First-principles data

Q: What does hybrid DFT (HSE06) give for an Y_{Ge} center in zinc-blende Ge0.5Si0.5 (F-43m) (remark: not converged with the cell's size; a charge may not be stable; not checked against measurements)?
A: The emission width at 300 K (electron capture at charge 0) is 0.28 eV.